Relaxed structures from a DFT study of a vacancy of Ge in GeO2 (P42/mnm)

They can include metastable forms and reference structures, such as a clean host or a free molecule. Learned potentials proposed many of the starting structures, and made any amorphous part.

A periodic cell (Ge47O96, charge -3, net moment 1 μB), relaxed in HSE06:
143
Lattice="0 8.8233 8.6103 8.8233 0 -8.6103 0 8.8233 -8.6103" pbc="T T T"
Ge 8.816 8.824 -14.52
O 7.452 7.451 -14.358
O 5.271 7.977 -12.925
O 7.968 9.677 -12.931
Ge 6.634 11.013 -12.916
Ge 8.821 4.426 -11.479
O 7.467 7.467 -11.492
Ge 4.414 8.811 -11.483
O 5.767 10.169 -11.48
O 7.478 11.879 -11.48
Ge 6.615 6.625 -10.054
O 3.585 9.667 -10.056
O 7.974 9.674 -10.059
O 5.272 12.371 -10.062
O 7.981 14.058 -10.057
O 7.959 5.283 -10.044
O 5.283 7.967 -10.046
Ge 6.618 11.029 -10.046
O 7.464 3.077 -8.622
Ge 4.384 4.441 -8.59
Ge 8.82 4.405 -8.612
O 5.764 5.774 -8.611
O 3.095 7.447 -8.61
O 7.476 7.476 -8.613
Ge 4.392 8.807 -8.609
O 5.771 10.166 -8.61
O 3.115 11.93 -8.608
O 7.48 11.875 -8.611
Ge 4.412 13.231 -8.611
O 5.708 14.525 -8.608
O 7.402 16.22 -8.61
Ge 6.667 2.148 -7.155
O 5.266 3.568 -7.176
O 3.549 5.277 -7.16
O 7.963 5.284 -7.18
Ge 6.617 6.621 -7.171
Ge 2.14 6.686 -7.167
O 5.287 7.97 -7.173
O 3.586 9.671 -7.168
O 7.974 9.675 -7.178
Ge 2.173 11.001 -7.22
Ge 6.619 11.028 -7.175
O 5.279 12.363 -7.161
O 7.976 14.051 -7.164
Ge 6.637 15.458 -7.214
O 7.902 0.916 -7.097
O 0.912 7.918 -7.089
O 3.064 11.882 -5.759
O 5.76 14.578 -5.756
O 5.695 1.395 -5.709
O 3.054 3.055 -5.727
O 7.43 3.124 -5.712
Ge 4.413 4.413 -5.739
Ge 8.808 4.414 -5.741
O 1.387 5.706 -5.711
O 5.77 5.773 -5.726
O 3.12 7.442 -5.708
O 7.475 7.474 -5.734
Ge 4.414 8.812 -5.736
O 1.369 10.191 -5.748
O 5.783 10.162 -5.73
O 7.487 11.869 -5.733
Ge 4.421 13.218 -5.746
Ge 2.199 2.204 -4.283
O 5.264 3.563 -4.293
O 3.56 5.266 -4.293
O 7.98 5.282 -4.297
Ge 2.186 6.638 -4.313
Ge 6.622 6.623 -4.282
O 0.852 7.972 -4.317
O 5.282 7.981 -4.291
O 3.574 9.684 -4.3
O 7.993 9.661 -4.287
Ge 2.206 11.029 -4.334
Ge 6.65 11.012 -4.297
O 0.847 12.376 -4.315
O 5.268 12.369 -4.297
O 3.564 14.081 -4.322
O 7.971 14.087 -4.308
Ge 2.215 15.431 -4.309
Ge 6.618 15.443 -4.333
O 3.054 3.053 -2.855
Ge 4.413 4.414 -2.87
O 1.346 5.773 -2.871
O 5.771 5.771 -2.85
O 3.055 7.478 -2.87
O 7.467 7.475 -2.862
Ge 0 8.824 -2.921
Ge 4.404 8.817 -2.864
O 1.359 10.179 -2.884
O 5.774 10.177 -2.855
O 3.058 11.886 -2.882
O 7.449 11.922 -2.869
Ge 0.014 13.231 -2.873
Ge 4.395 13.254 -2.873
O 1.387 14.535 -2.899
O 5.762 14.59 -2.883
O 3.115 16.257 -2.9
O 7.799 9.651 -1.561
O 3.547 5.271 -1.451
O 0.911 16.747 -1.522
Ge 2.202 2.191 -1.396
O 0.849 3.595 -1.446
Ge 2.208 6.618 -1.438
Ge 6.641 6.626 -1.389
O 0.853 7.972 -1.449
O 5.236 7.974 -1.438
O 3.548 9.689 -1.438
Ge 2.202 11.032 -1.445
Ge 6.571 11.102 -1.416
O 0.859 12.363 -1.436
O 5.245 12.407 -1.433
O 3.551 14.097 -1.437
Ge 2.15 15.499 -1.437
O 1.392 1.432 -0.022
O 1.347 5.773 -0.002
O 3.054 7.478 -0.002
Ge 0.004 8.822 -0.014
Ge 4.428 8.838 0.002
O 1.352 10.172 -0.005
O 5.721 10.219 -0.003
O 3.055 11.883 -0.001
Ge 0.018 13.256 0.001
O 1.377 14.555 -0.001
O 0.842 3.589 1.441
O 3.552 5.267 1.447
Ge 2.214 6.613 1.434
O 0.854 7.971 1.432
O 5.236 7.984 1.442
O 3.535 9.682 1.433
Ge 2.206 11.031 1.439
O 0.86 12.36 1.435
O 1.349 5.765 2.865
O 3.061 7.472 2.866
Ge 0 8.825 2.88
Ge 4.408 8.838 2.871
O 1.35 10.176 2.876
Ge 0.017 13.235 2.872
O 0.874 7.954 4.28
O 3.537 9.666 4.315
O 0.843 12.369 4.317
Ge 0.088 8.745 5.797
O 1.338 10.19 5.753

A periodic cell (Ge47O96, charge -1, net moment 1 μB), relaxed in HSE06:
143
Lattice="0 8.8233 8.6103 8.8233 0 -8.6103 0 8.8233 -8.6103" pbc="T T T"
O 7.522 7.474 -14.374
Ge 8.642 9.005 -14.271
O 7.989 5.282 -12.944
Ge 6.636 6.619 -12.936
O 5.284 7.968 -12.915
O 7.919 9.728 -12.811
Ge 8.816 4.416 -11.497
O 7.481 7.469 -11.484
Ge 4.425 8.816 -11.474
O 5.75 10.184 -11.466
O 7.463 11.897 -11.466
O 7.97 5.274 -10.052
Ge 6.629 6.602 -10.05
O 5.261 12.386 -10.067
O 5.283 7.95 -10.042
O 3.575 9.651 -10.045
O 7.968 9.679 -10.03
Ge 6.603 11.044 -10.044
O 7.996 14.071 -10.045
O 7.476 3.061 -8.613
Ge 8.819 4.389 -8.616
O 5.781 5.736 -8.612
O 3.116 7.405 -8.594
O 7.474 7.467 -8.608
Ge 4.428 8.828 -8.613
Ge 8.818 8.829 -8.593
O 5.771 10.175 -8.61
O 7.472 11.875 -8.61
Ge 8.819 13.219 -8.613
Ge 6.706 2.118 -7.176
O 5.318 3.505 -7.161
O 3.649 5.175 -7.182
O 7.971 5.269 -7.175
Ge 2.396 6.427 -7.21
Ge 6.635 6.602 -7.172
O 5.278 7.948 -7.178
O 3.587 9.673 -7.186
O 7.97 9.676 -7.166
Ge 2.195 11.039 -7.218
Ge 6.613 11.034 -7.175
O 5.27 12.377 -7.158
O 7.974 14.06 -7.186
Ge 6.608 15.452 -7.218
O 7.972 0.852 -7.095
O 1.33 5.824 -5.82
O 3 7.494 -5.82
Ge 4.428 8.835 -5.762
O 1.35 10.125 -5.763
O 3.046 11.865 -5.756
Ge 4.404 13.243 -5.752
Ge 8.812 13.219 -5.762
O 5.782 14.601 -5.756
O 5.745 1.362 -5.706
O 3.079 3.045 -5.732
O 7.462 3.078 -5.706
Ge 4.464 4.36 -5.727
Ge 8.818 4.413 -5.735
O 5.779 5.745 -5.732
O 7.476 7.464 -5.732
O 5.768 10.172 -5.749
O 7.475 11.879 -5.749
O 3.557 0.839 -4.291
Ge 2.207 2.197 -4.289
Ge 6.581 2.243 -4.286
O 0.873 3.581 -4.328
O 5.257 3.566 -4.277
O 3.545 5.279 -4.342
O 7.984 5.266 -4.291
Ge 6.627 6.616 -4.289
Ge 2.17 6.654 -4.339
O 0.808 8.015 -4.349
O 5.243 7.95 -4.328
O 3.542 9.658 -4.334
O 7.958 9.689 -4.336
Ge 2.204 11.011 -4.326
Ge 6.616 11.031 -4.312
O 0.855 12.363 -4.304
O 5.267 12.38 -4.337
O 3.563 14.084 -4.309
O 3.059 3.063 -2.866
Ge 4.383 4.441 -2.865
O 1.329 5.798 -2.906
O 5.761 5.764 -2.866
O 3.026 7.495 -2.906
O 7.475 7.458 -2.862
Ge 4.407 8.831 -2.887
O 1.355 10.166 -2.873
O 5.721 10.191 -2.915
O 3.07 11.867 -2.887
O 7.456 11.926 -2.915
Ge 0.007 13.222 -2.864
Ge 4.442 13.205 -2.895
O 1.383 14.557 -2.865
O 5.78 14.577 -2.887
O 3.09 16.264 -2.865
Ge 0.006 8.818 -2.837
Ge 8.742 8.905 -2.826
O 0.861 3.6 -1.462
O 3.534 5.289 -1.462
O 5.223 7.962 -1.462
O 7.931 9.715 -1.534
Ge 6.695 10.952 -1.452
O 5.31 12.337 -1.469
Ge 2.199 2.217 -1.405
Ge 2.204 6.619 -1.445
Ge 6.607 6.625 -1.405
O 0.854 7.97 -1.424
O 3.55 9.677 -1.442
Ge 2.222 11.018 -1.44
O 0.873 12.364 -1.432
O 3.615 14.032 -1.431
Ge 2.309 15.338 -1.443
O 0.945 16.702 -1.403
O 0.634 17.014 -0.164
O 1.431 1.464 -0.003
O 3.119 3.131 -0.006
Ge 4.41 4.414 -0.003
O 5.692 5.705 -0.006
O 1.346 5.77 -0.004
O 7.359 7.392 -0.003
O 3.053 7.478 -0.004
Ge 4.435 8.828 -0.005
O 1.357 10.173 0.002
O 5.762 10.171 -0.002
O 3.088 11.866 -0.002
Ge 4.522 13.125 -0.017
O 1.419 14.531 0.017
Ge 2.207 6.616 1.433
O 0.853 7.971 1.446
O 3.554 9.676 1.436
Ge 2.222 11.012 1.439
O 0.876 12.369 1.433
O 0.855 3.588 1.452
O 3.546 5.278 1.455
O 5.236 7.969 1.452
O 1.34 5.779 2.882
O 3.045 7.483 2.882
Ge 0.007 8.817 2.89
Ge 4.411 8.829 2.876
O 1.36 10.171 2.879
Ge 2.193 6.631 4.308
O 0.84 7.983 4.356
O 1.366 10.172 5.748

A periodic cell (Ge47O96, charge -2, net moment 2 μB), relaxed in HSE06:
143
Lattice="0 8.8233 8.6103 8.8233 0 -8.6103 0 8.8233 -8.6103" pbc="T T T"
Ge 8.773 8.874 -14.473
O 7.439 7.432 -14.367
O 7.986 5.275 -12.934
O 7.977 9.67 -12.92
Ge 6.641 11.006 -12.92
Ge 8.817 4.416 -11.49
O 7.462 7.468 -11.487
Ge 4.421 8.819 -11.474
O 5.776 10.16 -11.48
O 7.487 11.871 -11.48
O 7.971 5.283 -10.052
Ge 6.628 6.609 -10.052
O 7.975 9.672 -10.052
Ge 6.617 11.03 -10.055
O 5.275 12.372 -10.069
O 5.272 7.948 -10.038
O 3.581 9.661 -10.045
O 7.986 14.066 -10.045
O 7.452 3.093 -8.623
Ge 8.811 4.393 -8.613
O 5.775 5.745 -8.611
O 3.1 7.423 -8.587
O 7.47 7.472 -8.61
Ge 4.425 8.83 -8.609
O 5.779 10.167 -8.616
O 7.48 11.868 -8.616
Ge 8.817 13.222 -8.609
Ge 6.683 2.14 -7.179
O 5.301 3.522 -7.16
O 3.625 5.199 -7.173
O 7.967 5.281 -7.173
Ge 2.352 6.472 -7.184
Ge 6.629 6.607 -7.17
O 5.28 7.951 -7.175
O 3.596 9.677 -7.18
O 7.971 9.676 -7.175
Ge 6.613 11.034 -7.179
Ge 2.205 11.053 -7.206
O 5.275 12.372 -7.167
O 7.97 14.051 -7.18
Ge 6.594 15.442 -7.206
O 7.918 0.906 -7.125
O 1.342 5.793 -5.787
O 3.031 7.482 -5.787
Ge 4.424 8.833 -5.753
O 1.392 10.208 -5.757
O 3.076 11.9 -5.751
Ge 4.402 13.245 -5.751
Ge 8.814 13.223 -5.753
O 5.747 14.571 -5.751
O 5.718 1.374 -5.708
O 3.072 3.047 -5.729
O 7.45 3.106 -5.708
Ge 4.459 4.365 -5.716
Ge 8.812 4.415 -5.733
O 5.776 5.752 -5.729
O 7.475 7.469 -5.731
O 5.768 10.173 -5.748
O 7.474 11.879 -5.748
Ge 2.205 2.197 -4.285
O 0.866 3.567 -4.319
O 5.272 3.552 -4.276
O 3.554 5.27 -4.327
O 7.981 5.278 -4.287
Ge 6.626 6.618 -4.285
Ge 2.173 6.65 -4.308
O 0.865 7.958 -4.271
O 5.256 7.958 -4.319
O 3.549 9.661 -4.323
O 7.953 9.694 -4.338
Ge 2.209 11.031 -4.326
Ge 6.609 11.038 -4.31
O 0.861 12.391 -4.301
O 5.265 12.382 -4.326
O 3.555 14.092 -4.297
Ge 6.616 15.438 -4.326
O 5.256 16.786 -4.301
O 3.057 3.058 -2.859
Ge 4.401 4.423 -2.867
O 1.353 5.76 -2.878
O 5.765 5.767 -2.859
O 3.064 7.471 -2.878
O 7.474 7.463 -2.857
Ge 0.01 8.814 -2.893
Ge 4.408 8.83 -2.88
O 1.355 10.185 -2.877
O 5.716 10.199 -2.91
O 3.07 11.878 -2.881
O 7.448 11.931 -2.91
Ge 0.005 13.226 -2.863
Ge 4.435 13.212 -2.888
O 1.374 14.568 -2.858
O 5.769 14.577 -2.881
O 3.079 16.273 -2.858
Ge 8.734 8.913 -2.827
O 0.851 3.59 -1.452
O 3.548 5.276 -1.456
O 5.233 7.973 -1.452
O 7.92 9.727 -1.537
O 5.293 12.354 -1.461
Ge 2.195 2.217 -1.398
Ge 2.207 6.617 -1.436
Ge 6.607 6.629 -1.398
O 0.855 7.969 -1.431
O 3.541 9.676 -1.442
Ge 2.214 11.019 -1.442
Ge 6.683 10.964 -1.448
O 0.875 12.375 -1.428
O 3.6 14.047 -1.424
Ge 2.296 15.351 -1.433
O 0.933 16.714 -1.424
O 0.619 17.028 -0.184
O 1.441 1.465 0.01
O 3.123 3.13 -0.004
Ge 4.413 4.41 -0.005
O 5.693 5.701 -0.004
O 1.345 5.771 -0.001
O 7.358 7.382 0.01
O 3.053 7.479 -0.001
Ge -0.001 8.825 -0.003
Ge 4.43 8.836 -0.003
O 1.352 10.177 0.001
O 5.731 10.195 -0.012
O 3.079 11.872 0
Ge 4.497 13.15 -0.007
O 1.401 14.546 0.023
O 0.855 3.605 1.448
O 3.543 5.281 1.448
Ge 2.208 6.616 1.436
O 0.852 7.972 1.441
O 5.219 7.968 1.448
O 3.542 9.68 1.437
Ge 2.216 11.018 1.44
O 0.873 12.367 1.435
O 1.336 5.785 2.884
O 3.039 7.487 2.884
Ge 0.005 8.819 2.884
Ge 4.409 8.835 2.877
O 1.355 10.172 2.879
Ge 2.19 6.634 4.313
O 3.546 9.666 4.323
O 0.835 7.988 4.353
O 1.361 10.173 5.753

A periodic cell (Ge47O96, charge -1, net moment 3 μB), relaxed in HSE06:
143
Lattice="0 8.8233 8.6103 8.8233 0 -8.6103 0 8.8233 -8.6103" pbc="T T T"
O 7.493 7.487 -14.377
Ge 6.707 6.693 -12.868
O 8.002 9.728 -12.948
Ge 6.632 11.033 -12.919
O 7.522 7.509 -11.563
Ge 8.762 8.754 -11.497
O 5.778 10.198 -11.489
O 7.478 11.894 -11.48
Ge 8.822 13.23 -11.485
Ge 8.81 4.433 -11.446
Ge 4.451 8.802 -11.435
O 3.509 9.731 -10.051
O 7.994 5.187 -10.048
O 5.219 8.034 -10.014
O 7.976 9.683 -10.033
Ge 6.622 11.021 -10.045
O 5.271 12.388 -10.044
O 7.973 14.089 -10.046
Ge 8.812 4.416 -8.668
Ge 4.408 8.832 -8.657
O 7.461 3.035 -8.606
O 5.697 5.736 -8.559
O 3.04 7.458 -8.605
Ge 0.007 8.827 -8.611
O 1.351 10.177 -8.596
O 5.768 10.207 -8.599
O 3.071 11.896 -8.595
O 7.483 11.892 -8.611
O 5.767 14.589 -8.605
O 7.473 16.293 -8.606
O 7.554 7.473 -8.546
O 7.969 0.855 -7.182
Ge 6.617 2.193 -7.18
O 5.251 3.543 -7.178
O 3.541 5.25 -7.175
O 7.942 5.291 -7.213
Ge 2.192 6.619 -7.179
Ge 6.609 6.621 -7.153
O 5.286 7.95 -7.208
O 0.858 7.972 -7.181
O 3.573 9.666 -7.189
O 7.983 9.696 -7.173
Ge 2.214 11.047 -7.183
Ge 6.62 11.04 -7.177
O 5.278 12.395 -7.169
O 7.974 14.082 -7.168
Ge 6.618 15.439 -7.16
O 7.459 3.083 -5.758
Ge 8.817 4.417 -5.76
O 3.083 7.457 -5.757
Ge 4.416 8.818 -5.757
O 1.358 10.186 -5.767
O 5.771 10.159 -5.75
O 5.767 1.354 -5.74
O 3.062 3.057 -5.733
Ge 4.414 4.412 -5.735
O 1.351 5.766 -5.739
O 5.761 5.763 -5.728
O 7.468 7.472 -5.726
Ge 0.008 8.832 -5.748
Ge 8.817 8.822 -5.742
O 3.059 11.894 -5.742
O 7.467 11.877 -5.735
Ge 8.821 13.231 -5.721
Ge 4.446 13.256 -5.736
O 5.787 14.603 -5.723
O 3.565 0.848 -4.287
Ge 2.21 2.201 -4.293
O 0.852 3.56 -4.293
O 5.274 3.565 -4.308
O 3.564 5.272 -4.308
O 7.969 5.268 -4.314
Ge 2.209 6.629 -4.31
Ge 6.617 6.617 -4.292
O 0.911 8.005 -4.341
O 5.267 7.969 -4.311
O 3.556 9.673 -4.319
O 7.962 9.665 -4.308
Ge 2.188 11.011 -4.321
Ge 6.614 11.014 -4.305
O 5.244 12.341 -4.31
O 0.85 12.381 -4.319
O 3.563 14.09 -4.297
O 7.957 14.072 -4.296
O 5.26 16.786 -4.299
O 5.603 14.614 -2.989
O 3.068 3.068 -2.883
Ge 4.407 4.409 -2.869
O 1.37 5.778 -2.879
O 5.766 5.765 -2.864
O 3.073 7.474 -2.871
O 7.472 7.471 -2.865
Ge 4.406 8.819 -2.873
O 1.338 10.165 -2.881
O 5.75 10.165 -2.867
O 3.046 11.862 -2.876
O 7.463 11.852 -2.88
Ge 4.373 13.171 -2.868
O 1.347 14.576 -2.873
O 3.042 16.286 -2.87
Ge 2.179 11.002 -1.454
Ge 2.207 2.208 -1.437
O 0.907 3.513 -1.442
O 3.562 5.272 -1.433
Ge 2.194 6.626 -1.437
Ge 6.621 6.619 -1.426
O 0.876 7.992 -1.426
O 5.265 7.969 -1.432
O 3.549 9.674 -1.434
O 7.968 9.669 -1.436
Ge 6.625 11.025 -1.438
O 0.857 12.375 -1.436
O 5.269 12.39 -1.434
O 3.532 14.054 -1.429
Ge 2.211 15.437 -1.435
O 0.851 16.789 -1.436
Ge 4.413 4.414 0.001
O 1.369 5.768 0.003
O 3.066 7.477 0.003
Ge 4.411 8.82 0.007
Ge 0.042 8.876 -0.009
O 1.36 10.184 0.01
O 5.75 10.171 -0.005
O 3.045 11.856 -0.005
Ge 0 13.234 0.005
Ge 4.349 13.178 0.003
O 1.343 14.577 -0.001
O 0.836 3.58 1.415
O 3.573 5.276 1.444
Ge 2.216 6.612 1.432
O 0.853 7.968 1.432
O 5.262 7.973 1.444
O 3.554 9.677 1.446
O 0.859 12.376 1.445
Ge 2.207 11.028 1.455
O 1.347 5.765 2.865
O 3.052 7.469 2.874
Ge 4.411 8.822 2.893
O 1.353 10.169 2.877
Ge 2.197 6.624 4.309
O 0.845 7.962 4.301
Ge 0.006 8.826 5.74
O 1.343 10.168 5.727

A periodic cell (Ge47O96, charge -3, net moment 1 μB), relaxed in HSE06:
143
Lattice="0 8.8233 8.6103 8.8233 0 -8.6103 0 8.8233 -8.6103" pbc="T T T"
O 7.491 7.486 -14.376
Ge 6.704 6.696 -12.859
O 5.262 7.968 -12.909
O 8.005 9.729 -12.944
Ge 6.631 11.033 -12.918
O 7.526 7.516 -11.568
Ge 8.767 8.764 -11.482
O 5.775 10.207 -11.492
O 7.476 11.901 -11.482
Ge 8.82 13.232 -11.49
Ge 8.819 4.427 -11.442
Ge 4.436 8.815 -11.435
O 8.01 5.186 -10.067
O 7.969 14.093 -10.05
O 5.197 8.043 -10.045
O 3.502 9.739 -10.043
O 7.994 9.708 -10.046
Ge 6.636 11.008 -10.044
O 5.275 12.389 -10.046
Ge 8.79 4.44 -8.655
O 7.459 3.028 -8.605
Ge 4.461 4.469 -8.589
O 3.03 7.456 -8.603
Ge 0.008 8.828 -8.611
Ge 4.432 8.806 -8.649
Ge 8.758 8.755 -8.602
O 1.346 10.174 -8.598
O 5.771 10.213 -8.599
O 3.074 11.901 -8.596
O 7.477 11.904 -8.61
O 5.696 5.701 -8.532
O 7.529 7.523 -8.524
Ge 6.61 6.616 -7.345
O 7.967 0.853 -7.18
Ge 6.602 2.203 -7.176
O 7.987 5.25 -7.183
Ge 2.202 6.603 -7.174
O 0.855 7.969 -7.179
O 5.246 7.99 -7.183
O 3.554 9.687 -7.191
Ge 2.215 11.046 -7.181
Ge 6.634 11.029 -7.173
O 5.282 12.395 -7.168
O 7.968 14.089 -7.17
Ge 6.618 15.439 -7.165
O 5.225 3.493 -7.148
O 3.489 5.223 -7.144
O 8.004 9.735 -7.146
O 5.763 5.764 -5.756
O 7.469 7.469 -5.752
Ge 4.412 8.821 -5.768
O 1.358 10.184 -5.757
O 5.774 1.336 -5.732
O 3.057 3.054 -5.728
O 7.465 3.065 -5.75
Ge 4.428 4.428 -5.74
O 1.331 5.775 -5.73
O 3.064 7.463 -5.749
Ge 0.009 8.833 -5.744
Ge 8.804 8.803 -5.748
O 5.765 10.177 -5.743
O 3.062 11.895 -5.732
O 7.46 11.895 -5.728
Ge 8.816 13.236 -5.718
Ge 4.445 13.252 -5.732
O 5.787 14.603 -5.723
Ge 6.618 6.617 -4.356
O 3.565 0.847 -4.285
Ge 2.207 2.203 -4.305
O 0.849 3.564 -4.29
O 5.273 3.562 -4.305
O 3.561 5.272 -4.305
O 7.977 5.262 -4.319
Ge 2.209 6.63 -4.308
O 0.909 8.007 -4.334
O 5.261 7.974 -4.317
O 3.556 9.674 -4.318
O 7.963 9.668 -4.306
Ge 2.189 11.01 -4.308
Ge 6.615 11.015 -4.304
O 5.244 12.341 -4.304
O 0.853 12.377 -4.317
O 3.569 14.088 -4.29
O 7.956 14.075 -4.293
O 5.591 14.614 -3
O 3.066 3.07 -2.887
Ge 4.412 4.412 -2.871
O 1.379 5.774 -2.88
O 5.769 5.767 -2.884
O 3.077 7.474 -2.871
O 7.471 7.469 -2.884
Ge 4.41 8.816 -2.878
O 1.345 10.167 -2.872
O 5.753 10.158 -2.869
O 7.467 11.846 -2.881
O 3.039 11.857 -2.868
Ge 4.365 13.161 -2.851
O 1.342 14.575 -2.873
O 3.029 16.29 -2.873
Ge 2.206 2.209 -1.436
O 0.909 3.51 -1.433
O 3.565 5.275 -1.435
Ge 2.186 6.634 -1.434
Ge 6.621 6.619 -1.449
O 0.889 7.993 -1.435
O 5.27 7.964 -1.438
O 3.557 9.667 -1.436
O 7.965 9.668 -1.437
Ge 2.178 11 -1.415
Ge 6.615 11.035 -1.437
O 0.849 12.381 -1.436
O 5.258 12.364 -1.446
O 3.515 14.045 -1.438
Ge 2.222 15.426 -1.433
O 0.849 16.786 -1.437
Ge 4.414 4.413 0.001
O 1.381 5.77 0.008
O 5.769 5.766 -0.003
O 3.081 7.471 0.002
O 7.472 7.469 -0.003
Ge 4.412 8.82 0.005
O 1.343 10.164 0.016
O 5.757 10.157 -0.005
O 3.06 11.873 -0.001
Ge 0 13.233 0.004
O 1.33 14.582 -0.002
O 0.858 3.558 1.416
O 3.577 5.279 1.446
Ge 2.208 6.629 1.439
O 5.269 7.967 1.441
O 3.564 9.668 1.449
Ge 2.207 11.027 1.436
O 0.849 12.385 1.449
O 0.915 7.998 1.467
Ge 0 4.411 2.842
O 1.369 5.757 2.876
O 3.076 7.46 2.884
Ge 4.416 8.819 2.894
O 1.354 10.175 2.882
Ge 2.198 6.624 4.312
O 0.849 7.962 4.305
Ge 0.002 8.822 5.737
O 1.341 10.169 5.724

A periodic cell (Ge47O96, charge -4), relaxed in HSE06:
143
Lattice="0 8.8233 8.6103 8.8233 0 -8.6103 0 8.8233 -8.6103" pbc="T T T"
O 7.454 7.453 -14.361
O 7.977 5.274 -12.926
O 5.275 7.977 -12.926
O 7.97 9.676 -12.928
Ge 6.634 11.011 -12.923
Ge 8.808 4.413 -11.484
O 7.469 7.469 -11.493
Ge 4.413 8.808 -11.484
O 5.768 10.167 -11.483
O 7.478 11.877 -11.483
Ge 6.619 6.618 -10.055
O 3.592 9.667 -10.056
O 7.972 9.673 -10.055
O 5.275 12.371 -10.062
O 7.978 14.053 -10.056
O 7.965 5.288 -10.048
O 5.288 7.965 -10.048
Ge 6.617 11.028 -10.049
O 7.441 3.099 -8.612
Ge 8.804 4.39 -8.612
O 5.771 5.771 -8.612
O 3.1 7.441 -8.612
O 7.476 7.476 -8.612
Ge 4.39 8.804 -8.612
O 5.771 10.166 -8.612
O 7.479 11.874 -8.612
Ge 6.674 2.148 -7.172
O 5.265 3.557 -7.175
O 3.557 5.265 -7.175
O 7.965 5.288 -7.177
Ge 6.619 6.618 -7.17
Ge 2.148 6.674 -7.172
O 5.288 7.965 -7.177
O 3.592 9.667 -7.168
O 7.972 9.673 -7.169
Ge 2.185 11.008 -7.218
Ge 6.617 11.028 -7.176
O 5.275 12.371 -7.162
O 7.978 14.053 -7.168
Ge 6.637 15.46 -7.218
O 7.905 0.916 -7.086
O 0.917 7.906 -7.086
Ge -0.001 8.823 -5.914
O 1.369 10.192 -5.751
O 3.061 11.884 -5.761
O 5.761 14.584 -5.761
O 5.699 1.391 -5.714
O 3.054 3.054 -5.728
O 7.431 3.123 -5.714
Ge 4.411 4.411 -5.748
Ge 8.808 4.413 -5.741
O 1.391 5.699 -5.714
O 5.768 5.768 -5.728
O 3.124 7.431 -5.714
O 7.469 7.469 -5.732
Ge 4.413 8.808 -5.741
O 5.769 10.167 -5.742
O 7.478 11.877 -5.742
Ge 4.411 13.234 -5.742
Ge 2.202 2.202 -4.279
O 5.263 3.559 -4.299
O 3.559 5.263 -4.299
O 7.977 5.274 -4.298
Ge 2.188 6.634 -4.313
Ge 6.62 6.62 -4.279
O 0.853 7.969 -4.318
O 5.275 7.977 -4.298
O 3.548 9.668 -4.316
O 7.97 9.676 -4.296
Ge 2.202 11.025 -4.335
Ge 6.634 11.011 -4.302
O 0.845 12.371 -4.316
O 5.263 12.382 -4.316
O 3.559 14.086 -4.316
Ge 6.62 15.443 -4.335
O 3.061 3.061 -2.853
Ge 4.411 4.411 -2.873
O 1.344 5.769 -2.872
O 5.761 5.761 -2.853
O 3.054 7.478 -2.872
O 7.454 7.453 -2.864
Ge -0.001 8.823 -2.919
Ge 4.409 8.837 -2.873
O 1.353 10.176 -2.883
O 5.699 10.214 -2.9
O 3.054 11.877 -2.886
O 7.431 11.947 -2.9
Ge 0.014 13.232 -2.873
Ge 4.411 13.234 -2.866
O 1.391 14.522 -2.9
O 5.768 14.592 -2.886
O 3.124 16.254 -2.9
O 3.547 5.275 -1.452
O 7.906 9.74 -1.528
O 0.917 16.729 -1.528
Ge 2.185 2.185 -1.396
O 0.844 3.592 -1.446
Ge 2.205 6.617 -1.439
Ge 6.637 6.637 -1.396
O 0.85 7.972 -1.445
O 5.23 7.978 -1.446
O 3.534 9.68 -1.437
Ge 2.204 11.027 -1.444
Ge 6.674 10.971 -1.443
O 0.857 12.357 -1.437
O 5.265 12.38 -1.439
O 3.557 14.088 -1.439
Ge 2.148 15.497 -1.443
O 1.423 1.423 -0.002
O 3.117 3.117 -0.002
Ge 4.411 4.411 -0.002
O 5.705 5.705 -0.002
O 1.343 5.771 -0.002
O 7.399 7.399 -0.002
O 3.051 7.479 -0.002
Ge -0.001 8.823 -0.002
Ge 4.432 8.841 -0.002
O 1.346 10.169 -0.002
O 5.723 10.204 -0.002
O 3.051 11.874 -0.002
Ge 4.411 13.234 -0.002
Ge 0.018 13.255 -0.002
O 1.381 14.546 -0.002
O 0.844 3.592 1.442
O 3.547 5.275 1.448
Ge 2.205 6.617 1.435
O 0.85 7.972 1.441
O 5.23 7.978 1.442
O 3.534 9.68 1.433
Ge 2.204 11.027 1.441
O 0.857 12.357 1.433
O 1.344 5.769 2.868
O 3.054 7.478 2.868
Ge -0.001 8.823 2.915
Ge 4.409 8.837 2.869
O 1.353 10.176 2.879
Ge 0.014 13.232 2.869
Ge 2.188 6.634 4.309
O 0.853 7.969 4.314
O 3.547 9.668 4.312
O 0.845 12.371 4.312
O 1.369 10.192 5.747
Ge -0.001 8.823 5.91
